Calculated properties

a Si dangling bond (backed by two O and one Si) near the interface of SiO2 on Si0.75Ge0.25(110) strained to Si, 1.4 Å into the amorphous SiO2 from interface 1, total charge 0, reaction: Si-H → bare Si + H on a nearby anion
functional: RPBE + transition-state theory with a kT/h prefactor
remark: one path at one site in one model; the same calculation in HSE06 missed its lab check
log10 kf (kf in s⁻¹, ZPE-corrected) at 125 °C: -25.4
log10 kf (kf in s⁻¹, ZPE-corrected) at 400 °C: -9.5
base-10 logarithm of the reverse rate constant (s⁻¹) including zero-point energy at 125 °C: 4.0
base-10 logarithm of the reverse rate constant (s⁻¹) including zero-point energy at 400 °C: 7.9

near-interface regular oxygen atom, a-Al2O3 on a-InGa3Zn2O8, 2.8 Å into the amorphous InGa3Zn2O8 from interface 2, total charge +1, reaction: O-H → H on another O, sought towards the channel's middle
functional: r2SCAN + transition-state theory with a kT/h prefactor
remark: one path at one site in one model; not checked against measurements
log10 kf (kf in s⁻¹, ZPE-corrected) at 125 °C: 10.0
log10 kf (kf in s⁻¹, ZPE-corrected) at 400 °C: 11.4

defect-free O site near the all-amorphous interface of SiO2 on InGaZnO4, atomistic model 2, 2.3 Å into the amorphous InGaZnO4 from interface 1, total charge +1, reaction: O-H → H on another O, sought towards the channel's middle
functional: r2SCAN + transition-state theory with a kT/h prefactor
remark: one path at one site in one model; not checked against measurements
log10 kf (kf in s⁻¹, ZPE-corrected) at 125 °C: -2.3
log10 kf (kf in s⁻¹, ZPE-corrected) at 400 °C: 4.1
base-10 logarithm of the reverse rate constant (s⁻¹) including zero-point energy at 125 °C: 6.9
base-10 logarithm of the reverse rate constant (s⁻¹) including zero-point energy at 400 °C: 9.6

Si dangling bond back-bonded to two N and one O near the Si4O5N2/Si(001) interface, 1.9 Å into the amorphous Si4O5N2 from interface 1, total charge 0, reaction: Si-H + HCl → Si-Cl + H2
functional: HSE06 + transition-state theory with a kT/h prefactor
remark: one path at one site in one model; not checked against measurements
log10 kf (kf in s⁻¹, ZPE-corrected) at 125 °C: -10.2
log10 kf (kf in s⁻¹, ZPE-corrected) at 400 °C: -0.5
base-10 logarithm of the reverse rate constant (s⁻¹) including zero-point energy at 125 °C: -15.0
base-10 logarithm of the reverse rate constant (s⁻¹) including zero-point energy at 400 °C: -3.4

trivalent silicon defect bonded to three Si atoms near the interface of HfO2/SiO2 on Si(001), 0.6 Å into the Si from interface 4, the lower (001) face of Si against SiO2, total charge 0, reaction: Si-H → H in one of that atom's back bonds
functional: r2SCAN + transition-state theory with a kT/h prefactor
remark: one path at one site in one model; the same calculation in HSE06 missed its lab check
log10 kf (kf in s⁻¹, ZPE-corrected) at 125 °C: -4.5
log10 kf (kf in s⁻¹, ZPE-corrected) at 400 °C: 2.9
base-10 logarithm of the reverse rate constant (s⁻¹) including zero-point energy at 125 °C: 10.8
base-10 logarithm of the reverse rate constant (s⁻¹) including zero-point energy at 400 °C: 11.9

SiO2/Si(001) (model 3), Si dangling bond (backed by three Si, a model of the Pb1 centre) near the interface, 1.0 Å into the Si from interface 1, total charge 0, reaction: Si-H → bare Si + H in a nearby bond
functional: HSE06 + transition-state theory with a kT/h prefactor
remark: one path at one site in one model; this method missed its lab check
log10 kf (kf in s⁻¹, ZPE-corrected) at 125 °C: -19.2
log10 kf (kf in s⁻¹, ZPE-corrected) at 400 °C: -5.8
base-10 logarithm of the reverse rate constant (s⁻¹) including zero-point energy at 125 °C: 6.5
base-10 logarithm of the reverse rate constant (s⁻¹) including zero-point energy at 400 °C: 9.3

unsaturated Ga bond with As_2O back-bonds near the interface of Al2O3 on cation-terminated In0.5Ga0.5As(001), 0.5 Å into the In0.5Ga0.5As from interface 2, the lower cation-terminated (001) face of In0.5Ga0.5As against Al2O3, total charge 0, reaction: Ga-H + H2O → Ga-OH + H2
functional: RPBE + transition-state theory with a kT/h prefactor
remark: one path at one site in one model; an end point may not be fully relaxed; more than one step, with one saddle converged; not checked against measurements
log10 kf (kf in s⁻¹, ZPE-corrected) at 125 °C: 5.5
log10 kf (kf in s⁻¹, ZPE-corrected) at 400 °C: 8.8

an O vacancy near the interface of amorphous Al2O3 on bixbyite In2O3(001), 5.2 Å into the amorphous Al2O3 from interface 1, total charge +1, reaction: H in the O vacancy → the vacancy + H on a nearby anion
functional: HSE06 + transition-state theory with a kT/h prefactor
remark: one path at one site in one model; may include a change elsewhere in the stack; not checked against measurements
log10 kf (kf in s⁻¹, ZPE-corrected) at 125 °C: -16.7
log10 kf (kf in s⁻¹, ZPE-corrected) at 400 °C: -4.4

an O vacancy near the interface of amorphous HfO2 on amorphous In3GaZn2O8, 0.5 Å into the amorphous In3GaZn2O8 from interface 1, total charge +1, reaction: H in the O vacancy → the vacancy + H on a nearby anion
functional: HSE06 + transition-state theory with a kT/h prefactor
remark: one path at one site in one model; not checked against measurements
log10 kf (kf in s⁻¹, ZPE-corrected) at 125 °C: -4.1
log10 kf (kf in s⁻¹, ZPE-corrected) at 400 °C: 3.1

Ge dangling bond backed by two Si and one Ge near the interface of SiO2 on relaxed Si0.5Ge0.5(001), 0.9 Å into the Si0.5Ge0.5 from interface 1, total charge 0, reaction: Ge• + H2O → Ge-OH + H
functional: HSE06 + transition-state theory with a kT/h prefactor
remark: one path at one site in one model; the released atom ends up bonded, not free; not checked against measurements
log10 kf (kf in s⁻¹, ZPE-corrected) at 125 °C: 2.5
log10 kf (kf in s⁻¹, ZPE-corrected) at 400 °C: 7.0

ordinary bond between two As atoms in the near-interface region of Al2O3 on (001)-oriented, As-terminated GaAs, 1.0 Å into the GaAs from interface 1, the upper As-terminated (001) face of GaAs against Al2O3, total charge 0, reaction: As-As + H2O → As-OH + H-As
functional: HSE06 + transition-state theory with a kT/h prefactor
remark: one path at one site in one model; an end point may not be fully relaxed; not checked against measurements
log10 kf (kf in s⁻¹, ZPE-corrected) at 125 °C: -10.0
log10 kf (kf in s⁻¹, ZPE-corrected) at 400 °C: -0.4
base-10 logarithm of the reverse rate constant (s⁻¹) including zero-point energy at 125 °C: 5.6
base-10 logarithm of the reverse rate constant (s⁻¹) including zero-point energy at 400 °C: 8.8

near-interface Si dangling bond backed by three Si, Al2O3 on Si(001), 0.9 Å into the Si from interface 1, the upper (001) face of Si against Al2O3, total charge 0, reaction: Si-H → H in one of that atom's back bonds
functional: RPBE + transition-state theory with a kT/h prefactor
remark: one path at one site in one model; the same calculation in HSE06 missed its lab check
log10 kf (kf in s⁻¹, ZPE-corrected) at 125 °C: -6.5
log10 kf (kf in s⁻¹, ZPE-corrected) at 400 °C: 1.7
base-10 logarithm of the reverse rate constant (s⁻¹) including zero-point energy at 125 °C: 5.2
base-10 logarithm of the reverse rate constant (s⁻¹) including zero-point energy at 400 °C: 8.6

near-interface oxygen vacancy in a-Al2O3/a-InGaZnO4, 6.6 Å into the amorphous InGaZnO4 from interface 2, total charge +1, reaction: H in the O vacancy → the vacancy + H on a nearby anion
functional: r2SCAN + transition-state theory with a kT/h prefactor
remark: one path at one site in one model; not checked against measurements
log10 kf (kf in s⁻¹, ZPE-corrected) at 125 °C: -5.6
log10 kf (kf in s⁻¹, ZPE-corrected) at 400 °C: 2.2
base-10 logarithm of the reverse rate constant (s⁻¹) including zero-point energy at 125 °C: -1.6
base-10 logarithm of the reverse rate constant (s⁻¹) including zero-point energy at 400 °C: 4.5

N DB with three Ga back bonds near the Si3N4/Al0.25Ga0.75N interfaces on the polar faces, 0.9 Å into the Al0.25Ga0.75N from interface 2, the N face, (000-1), of Al0.25Ga0.75N against Si3N4, total charge 0, reaction: N-H + H′2 → N-H′ + HH′
functional: HSE06 + transition-state theory with a kT/h prefactor
remark: one path at one site in one model; an end point may not be fully relaxed; more than one step, with one saddle converged; not checked against measurements
log10 kf (kf in s⁻¹, ZPE-corrected) at 125 °C: 2.7
log10 kf (kf in s⁻¹, ZPE-corrected) at 400 °C: 7.1

O vacancy near the interface of a Hf0.5Zr0.5O2 and SiO2 bilayer on Si(001), Hf0.5Zr0.5O2 outermost, 0.1 Å into the amorphous SiO2 from interface 2, the first interface of SiO2 with Hf0.5Zr0.5O2, total charge +2, reaction: H in the O vacancy + H on a nearby anion → the vacancy + H2
functional: HISS + transition-state theory with a kT/h prefactor
remark: one path at one site in one model; more than one step, with one saddle converged; not checked against measurements
log10 kf (kf in s⁻¹, ZPE-corrected) at 125 °C: 8.5
log10 kf (kf in s⁻¹, ZPE-corrected) at 400 °C: 10.5
base-10 logarithm of the reverse rate constant (s⁻¹) including zero-point energy at 125 °C: -4.0
base-10 logarithm of the reverse rate constant (s⁻¹) including zero-point energy at 400 °C: 3.1

near-interface Ge dangling bond backed by three Ge, SiO2 on Ge(001), 0.7 Å into the Ge from interface 1, total charge +1, reaction: Ge-H + H on an anion → bare Ge + H2
functional: HSE06 + transition-state theory with a kT/h prefactor
remark: one path at one site in one model; the reactants have a lower arrangement; not checked against measurements
log10 kf (kf in s⁻¹, ZPE-corrected) at 125 °C: 6.6
log10 kf (kf in s⁻¹, ZPE-corrected) at 400 °C: 9.4